Calculated properties

Formula, Space group, System, Functional, E_surf [J/m2]
RaNiSi, C2/m, "(201) surface, no spin", DFT (r2SCAN), 0.76
ullmannite-type PdSbTe(100) surface, -, -, DFT (r2SCAN), 0.43